{"compound": "m-zirconia", "system": "Nb_Zr-C_O, charge -1, on the O site with 4 Zr at 2.15 to 2.27 Å, atom: Nb with 1 C at 1.93 Å and 6 O at 2.03 to 2.28 Å, part of the defect", "method": "HSE06 ΔSCF on r2SCAN geometries", "remark": "such values missed their lab check, which had only other elements", "Nb 3d core-level shift with respect to Nb_Zr in the +1 charge state [eV]": -2.41}